Crystal, System, Method, Remark, Energy relative to the wurtzite phase [meV per formula unit]
"(Mg, O)-codoped rock-salt Al0.67Sc0.33N with 8.33% of the cations replaced by Mg and 8.33% of the anions by O", "0 GPa, Al28Sc16Mg4N44O4 quasirandom supercell, single configuration", r2SCAN, the same calculation in r2SCAN+rVV10 missed its lab check, 117.2
"Mg/O co-doped GaN (8.33% Mg on metal sites, 8.33% O on anion sites) constrained to the flat-layered hexagonal geometry", "0 GPa, Ga44Mg4N44O4 quasirandom supercell, single configuration", r2SCAN, not checked against measurements, 419.5